KTi2VSb5 (Cmmm); r2SCAN+rVV10; bulk modulus B_0 36 GPa
Ni8Pt8B (I4/mmm); DFT (r2SCAN); bulk modulus B_0 224 GPa
AcAl4 (Imma); DFT (r2SCAN); bulk modulus B_0 65 GPa
Zr14N15 (P-3m1); DFT (r2SCAN); bulk modulus B_0 244 GPa
TaW (Pm-3m); DFT (r2SCAN); bulk modulus B_0 257 GPa
RbGd2H2S2 (P63/mmc); DFT (r2SCAN); bulk modulus B_0 52 GPa
Ba9Ge3N10 (P63/m); DFT (r2SCAN); bulk modulus B_0 49 GPa
NbInAl2 (I4/mmm); DFT-PBEsol; bulk modulus B_0 124 GPa
CuPS (Pnma); DFT (r2SCAN); bulk modulus B_0 88 GPa
Ti2PbB2 (P-6m2); DFT-PBEsol; bulk modulus B_0 154 GPa
Fe12Co9Ge2C6 (Fm-3m); DFT-PBEsol; bulk modulus B_0 286 GPa
NbV7S14 (P-3); DFT (r2SCAN); bulk modulus B_0 62 GPa
Cu3AuAl4O8 (R-3m); DFT (r2SCAN); bulk modulus B_0 189 GPa
PaPt2In (P21/m); DFT (r2SCAN); bulk modulus B_0 117 GPa
YAlH6 (R-3m); DFT (r2SCAN); bulk modulus B_0 77 GPa
Cs2TlBiSe3 (P213); r2SCAN+rVV10; bulk modulus B_0 16 GPa